DFT results

Formula & Symmetry & expt. & Functional & HSE06 fully quasi-harmonic mean linear CTE at room temperature [ppm/K] \\
\hline
rhombohedral YLa3O6 & R-3 & - & fully quasi-harmonic phonons in HSE06 (with r2SCAN's k-mesh correction) & 7.9 \\
epsilon-tantalum nitride & P-62m & linear thermal expansion coefficient 3.2 10⁻⁶/K (ε, hexagonal) & fully quasi-harmonic phonons in HSE06 (with r2SCAN's k-mesh correction) & 3.9 \\
trigonal CdMg2O3 & P-3m1 & - & fully quasi-harmonic phonons in HSE06 (with r2SCAN's k-mesh correction) & 12.8 \\
MgTe & F-43m & - & fully quasi-harmonic phonons in HSE06 (with r2SCAN's k-mesh correction) & 6.0 \\